Simulation summary

When NaSr4Sb3O12 in No. 14 is calculated with r²SCAN shifted to the HSE06 gap, the RI (long-wavelength limit) is 1.88, the clamped-ion dielectric permittivity ε(∞) is 3.55, the refractive index n (λ = 589 nm) is 1.92, the long-wavelength birefringence is 0.008, the 589 nm birefringence is 0.009 and the Abbe number (νd) is 37.